Calculated properties

compound  space group  functional  largest local spin magnetic moment μ_spin [μ_B]
ZrCrSb  Pnma, orthorhombic  HSE06 hybrid DFT  3.774